Zr2MoC3 (space group P-3m1) by r²SCAN → mass density 7.24 g/cm^3, energy relative to competing phases 74 meV per atom, E_coh per atom 7.29 eV/atom, electronic density of states at the Fermi level N(E_F) 0.24 per eV per atom